First-principles data

When the gas-phase ion-pair formation e⁻ + Co(CO)(NO)(OH2) → Co(NO)(OH2)⁻ (as loosely held pieces) + CO⁺ + e⁻ is calculated with r2SCAN-D4//ωB97X-D3(BJ) (remark: not checked against measurements), the minimum energy thermochemically required for the reaction at 0 K is 15.37 eV.

When the gas-phase dissociative ionization e⁻ + Rh(MeCp)(C4H6) → Rh(MeCp)⁺ + 1,3-C4H6 + 2 e⁻ (ligand: butadiene) is calculated with ωB97M-V//ωB97X-D3(BJ) (remark: not checked against measurements), the minimum energy thermochemically required for the reaction at 0 K is 9.44 eV.

We ran r2SCAN-D4//ωB97X-D3(BJ) on the gas-phase dissociative ionization e⁻ + ZrCl2(NMe2) → ZrCl2⁺ + NMe2 + 2 e⁻ (remark: not checked against measurements) and found that its minimum energy thermochemically required for the reaction at 0 K is 11.16 eV.

When Cl-atom loss on electron ionization of gaseous ScCl3(PH3) (products: ScCl2(PH3)⁺ + Cl + 2 e⁻) is calculated with ωB97M-V//ωB97X-D3(BJ) (remark: not checked against measurements), the minimum energy thermochemically required for the reaction at 0 K is 11.54 eV.